Computed values

With r²SCAN+rVV10, we obtain for tetragonal Sc3TiRh4AsTe3 (P-42m, no. 111) a magnetic moment of 0.0 Bohr magnetons per atom.